Simulation summary

compound & space group & system & functional & remark & electron effective mass [m_e] \\
\hline
monoclinic HfZrTi2O8 & Cm, #8 & - & PBE & doubtful: the cell may not be fully relaxed & 0.82 \\
monoclinic BeHgZn2Te4 & C2, #5 & - & PBEsol & - & 0.09 \\
trigonal silver aluminum disulfide (AgAlS2) & P3m1, #156 & - & PBEsol & doubtful & 0.37 \\
rhombohedral ScGa2Al2N5 & R3m, #160 & at 2.5 GPa & SCAN & - & 0.25 \\
orthorhombic Sr2HfTiO6 & Pmm2, #25 & +1.5% biaxial strain in the (010) plane & r2SCAN & - & 1.79 \\
trigonal Cd4S3Se & P3m1, #156 & - & PBE+D3(BJ) & - & 0.12 \\
marcasite iron disulphide & - & +1% biaxial strain in the (001) plane & r2SCAN & - & 1.55 \\
cubic perovskite BZO & - & +3% biaxial strain in the (001) plane & r2SCAN & - & 0.54 \\